Computed values

[LDA+U] tetragonal SmNiSi (samarium nickel silicide) in No. 109: theoretical band gap = 0.00 eV
[DFT-HSE06] RbKZnSe in F-43m: volume = 33.6 Å3/atom
[DFT-HSE06] rhombohedral SrCa3Hf4Sb8 (strontium calcium hafnium antimonide) in No. 166: theoretical band gap = 0.00 eV
[r²SCAN+rVV10] trigonal Sn2SSe3 in No. 156: enthalpy of formation = -0.19 eV atom⁻¹
[DFT-PBEsol] orthorhombic ZnCu2SiTe4 in No. 39: photon energy at which the absorption coefficient reaches 10 μm⁻¹ = 1.281 eV, reflectance at 589 nm = 37.71 %, refractive index n (λ = 589 nm) = 3.772, k at 589 nm = 1.204, refractive index n (λ = 193 nm) = 1.423, k at 193 nm = 2.252
[DFT-r2SCAN] Ti3Pt3Ge2Si in Imm2, +1.6% biaxial strain in the (001) plane, other dimensions held (remark: doubtful): CBM effective mass = 0.58 m_e
[DFT (LDA)] cubic intermetallic CrMn2Pt in No. 225 (remark: doubtful): magnetic moment per atom = 1.22 μ_B/atom
[DFT-HSE06] trigonal intermetallic Pt2Ni3Pb4 in No. 156, (0001) plane strained biaxially by -0.75%: theoretical band gap = 0.00 eV
[rev-vdW-DF2] monoclinic Mg2MnCl6 (magnesium manganese chloride) in No. 12, AFM, alternating (110) planes: maximum site-projected spin moment = 4.407 μB, ΔE vs. FM start = -10.88 meV per Mn atom
[DFT-r2SCAN] triclinic Zn2HgTe3 (zinc mercury telluride) in No. 1: theoretical band gap = 0.50 eV
[r²SCAN+SOC] trigonal Fe3Al2Si (iron aluminum silicide) in No. 164, (0001) plane strained biaxially by -1%: density of states within about 0.2 eV of the Fermi energy = 0.736 states/eV per atom, maximum site-projected spin moment = 0.492 μB, largest single-atom μ_orb (magnitude) = 0.022 μB
[DFT-r2SCAN] delta-AuSn in P63/mmc, +1.5% uniaxial strain along [0001]: theoretical band gap = 0.00 eV; vs measured: unstrained AuSn (B8_1, P63/mmc): band gap 0 eV (a metal, no gap)
[DFT-r2SCAN] trigonal intermetallic Ni2Ag2In5Bi in No. 156, (0001) plane strained biaxially by +1.5%: lattice parameter along the a axis = 4.604 angstrom, unit cell dimension c = 11.64 angstrom, density = 8.676 g/cm^3, average nearest-neighbor distance ⟨dNN⟩ = 2.752 angstrom, minimum first-shell coordination distance d_min of In = 2.647 angstrom, longest In–neighbour distance in the first coordination sphere = 3.496 angstrom
[DFT-r2SCAN] tetragonal intermetallic GdYIn2Al4 in No. 123: enthalpy of formation = -0.42 eV atom⁻¹
[RPA@r²SCAN] hexagonal ScV2B6 (scandium vanadium boride) in No. 194: enthalpy of formation = -0.79 eV atom⁻¹
[DFT-HSE06] ZrNbCN in Pmma: theoretical band gap = 0.00 eV
[MS-PBEl] Mg4Cd3Se5Te2 in R3m (remark: doubtful: it includes the strain energy of another functional's geometry): enthalpy of formation = -0.80 eV atom⁻¹
[r²SCAN-L] hexagonal Pd2Ge in P-62m: volume = 15.4 Å3/atom
[DFT-r2SCAN] monoclinic intermetallic Au2AgCu2Zn2 in No. 12: enthalpy of formation = -0.10 eV atom⁻¹
[DFT-r2SCAN] W3GaC2 in P63/mmc, -2.4% biaxial strain in the (0001) plane: strain perpendicular to the (0001) plane = 2.558 %
[DFT-PBEsol] monoclinic Rb4CuAgP2 (rubidium copper silver phosphide) in No. 12, ordering with C2/m symmetry, 100% of pairs unlike: volume = 29.2 Å3/atom
[DFT-HSE06] orthorhombic Y5PAs4 in No. 71, (001) plane strained biaxially by +2.4%: density of states within about 0.2 eV of the Fermi energy = 0.050 states/eV per atom
[MS-B86bl] RbCo3O6 in C2/m: magnetic moment per atom = 0.20 μ_B/atom
[DFT-HSE06] tetragonal CuNpPO in No. 129, uniaxial [001] strain of +1.6%: theoretical band gap = 0.00 eV